DFT results

Calculations on an interstitial zinc atom in zinc-blende GaP (charge +2) with HSE06 yield a distance from Zn to P (the 4 nearest P) of 2.41 Å, a stretching force constant between Zn and P (the 4 nearest P) of 3.8 eV/Å², a distance from Zn to Ga (the 6 nearest Ga) of 2.84 Å and a stretching force constant between Zn and Ga (the 6 nearest Ga) of 2.0 eV/Å².